DFT results

PdNi3Si4 (space group Pm), -2% uniaxial strain along [001] by GFN1-xTB (tight binding) (remark: doubtful: it relaxed to a cell whose proportions differ from the given one's by over 8%) -> energy relative to the unstrained cell 1.300 meV/atom, uniaxial stress, positive in tension -1.575 GPa
L12 Pd3Fe, biaxially strained by +2.4% in the (001) plane, cell otherwise fixed by PET-OMat-S (machine-learned potential) -> energy relative to the unstrained cell 17.51 meV/atom, mean in-plane stress, positive in tension 7.525 GPa
rutile TiO2 (space group P42/mnm), +3% uniaxial strain along [110] by PBEsol -> energy relative to the unstrained cell 10.66 meV/atom, uniaxial stress, positive in tension 11.06 GPa
rhombohedral BaTiO3 (space group R3m), +2% biaxial strain in the (0001) plane by revPBE -> energy relative to the unstrained cell 7.463 meV/atom, mean in-plane stress, positive in tension 4.264 GPa
AuBe5-type ZrNi5, -1.2% equibiaxial strain in (111) by SevenNet-l3i5 (machine-learned potential) -> energy relative to the unstrained cell 3.550 meV/atom, mean in-plane stress, positive in tension -3.850 GPa
rhombohedral Co3NiSi8 (space group R-3m), -3% equibiaxial strain in (0001) by MACE-MPA-0 (machine-learned potential) -> energy relative to the unstrained cell 26.80 meV/atom, mean in-plane stress, positive in tension -10.72 GPa
monoclinic Sc5InN6 (space group C2/m), -1.6% equibiaxial strain in (001) by MACE-MPA-0+D3(BJ) (machine-learned potential) -> energy relative to the unstrained cell 8.720 meV/atom, mean in-plane stress, positive in tension -7.971 GPa
rhombohedral ScInO3 (space group R-3), +1% equibiaxial strain in (0001) by PBEsol -> energy relative to the unstrained cell 2.459 meV/atom, mean in-plane stress, positive in tension 3.247 GPa
monoclinic Ge2Sb2Se2Te3 (space group Cm), uniaxial strain ∥ [100]: +1% by PET-OMat-S (machine-learned potential) -> energy relative to the unstrained cell 0.343 meV/atom, uniaxial stress, positive in tension 0.371 GPa
monoclinic Sr2InTaO6 (space group C2/m), +2% equibiaxial strain in (100) by PBE -> energy relative to the unstrained cell 9.056 meV/atom, mean in-plane stress, positive in tension 5.202 GPa
tetragonal K2TaSbO6 (space group P4/mmm), uniaxial strain ∥ [110]: +3% by SevenNet-0 (machine-learned potential) -> energy relative to the unstrained cell 9.346 meV/atom, uniaxial stress, positive in tension 7.547 GPa
tetragonal Hf2Zr2TiN5 (space group I4mm), under +3.6% shear between [001] and [110] by PET-OMAD-S (machine-learned potential) -> energy relative to the unstrained cell 4.865 meV/atom, shear stress 3.822 GPa
tetragonal Ba2TiSnO6 (space group P4/mmm), +1.6% equibiaxial strain in (001) by SCAN -> energy relative to the unstrained cell 6.838 meV/atom, mean in-plane stress, positive in tension 5.144 GPa
GaAlN2 (space group P4/mmm), -2% uniaxial strain along [001] by LDA -> energy relative to the unstrained cell 3.706 meV/atom, uniaxial stress, positive in tension -7.059 GPa
ZrSnS2Se2, ultrathin sheet, biaxial in-plane strain ε = +2.4% by SevenNet-l3i5 (machine-learned potential) -> energy relative to the unstrained cell 9.027 meV/atom, mean in-plane stress, positive in tension 1.384 N/m
Zn2NBr, ultrathin sheet, biaxial in-plane strain ε = +2% by LDA -> energy relative to the unstrained cell 9.066 meV/atom, mean in-plane stress, positive in tension 2.710 N/m
hexagonal Mg2CeCu9 (space group P6_3/mmc), -1% equibiaxial strain in (11-20) by MACE-MPA-0 (machine-learned potential) -> energy relative to the unstrained cell 1.496 meV/atom, mean in-plane stress, positive in tension -1.603 GPa
monoclinic InAlB2Sb4 (space group Cm), -1% equibiaxial strain in (001) by PET-OMAD-S (machine-learned potential) -> energy relative to the unstrained cell 1.724 meV/atom, mean in-plane stress, positive in tension -1.175 GPa
tetragonal Cs2SnCdI6 (space group P4/m), biaxially strained by +1.5% in the (100) plane, cell otherwise fixed by SevenNet-0 (machine-learned potential) -> energy relative to the unstrained cell 2.415 meV/atom, mean in-plane stress, positive in tension 0.546 GPa
monoclinic BiSbSeTe2 (space group Cm), uniaxial [100] strain of -2.4%, laterally clamped by PET-MAD-S 1.6+D3(BJ) (machine-learned potential) -> energy relative to the unstrained cell 2.133 meV/atom, uniaxial stress, positive in tension -0.931 GPa
tetragonal Rb2PtCl4 (rubidium tetrachloroplatinate) (space group P4/mmm), uniaxial strain ∥ [110]: +3% by MACE-MPA-0+D3(BJ) (machine-learned potential) -> energy relative to the unstrained cell 1.459 meV/atom, uniaxial stress, positive in tension 0.487 GPa
orthorhombic TiSn3O8 (space group Immm), uniaxial [100] strain of -4.5%, laterally clamped by rigid-ion Morse (force field) -> energy relative to the unstrained cell 34.64 meV/atom, uniaxial stress, positive in tension -22.18 GPa
monoclinic Pb4Sn3Te7 (space group C2/m), uniaxial strain ∥ [100]: +3% by PBE -> energy relative to the unstrained cell 7.538 meV/atom, uniaxial stress, positive in tension 2.267 GPa
monoclinic PdCo2NiO4 (space group P2/m), -0.75% equibiaxial strain in (100) by PBE -> energy relative to the unstrained cell 1.459 meV/atom, mean in-plane stress, positive in tension -2.928 GPa
orthorhombic Pb2SnS2Se (space group Imm2), +1.5% equibiaxial strain in (001) by LDA -> energy relative to the unstrained cell 4.094 meV/atom, mean in-plane stress, positive in tension 1.708 GPa
rhombohedral ZnSiN2 (zinc silicon nitride) (space group R-3m), biaxially strained by -3% in the (0001) plane, cell otherwise fixed by PBEsol -> energy relative to the unstrained cell 35.09 meV/atom, mean in-plane stress, positive in tension -23.55 GPa
rhombohedral BiAlO3, +2% equibiaxial strain in (0001) by MACE-MPA-0 (machine-learned potential) -> energy relative to the unstrained cell 10.08 meV/atom, mean in-plane stress, positive in tension 6.677 GPa
orthorhombic AlTaO4 (aluminum tantalate) (space group Cmc2_1), under +4.5% shear between [001] and [010] by r2SCAN -> energy relative to the unstrained cell 8.031 meV/atom, shear stress 4.781 GPa
rhombohedral Nb5C2N3 (space group R-3m), -0.5% equibiaxial strain in (10-10) by PET-MAD-S 1.6 (machine-learned potential) -> energy relative to the unstrained cell 0.469 meV/atom, mean in-plane stress, positive in tension -1.493 GPa
monoclinic SnPbCd2Zn4Te8 (space group Pm), biaxially strained by +2.4% in the (010) plane, cell otherwise fixed by r2SCAN -> energy relative to the unstrained cell 7.470 meV/atom, mean in-plane stress, positive in tension 1.545 GPa
wurtzite aluminum nitride, biaxially strained by +1.5% in the (0001) plane, cell otherwise fixed by r2SCAN -> energy relative to the unstrained cell 7.727 meV/atom, mean in-plane stress, positive in tension 7.685 GPa
tetragonal Hg2STe (space group P-4m2), uniaxial [001] strain of +1.5%, laterally clamped by LDA -> energy relative to the unstrained cell 1.533 meV/atom, uniaxial stress, positive in tension 1.089 GPa